Q: What does r²SCAN give for the MoRh3/aluminum arsenide (001) metal-semiconductor junction?
A: The specific interfacial energy is 0.37 J m⁻².

Task: estimate the r²SCAN result for the dimolybdenum nitride/Ga2AsSb(001) metal-semiconductor junction.
Answer: specific interfacial energy 0.69 J m⁻²

Task: estimate the r²SCAN result for the Hf2Au/3C-SiC(100) metal-semiconductor junction.
Answer: specific interfacial energy 1.36 J m⁻²

Task: estimate the r²SCAN result for PtGa2 on InAlAs2(110).
Answer: specific interfacial energy 0.73 J m⁻²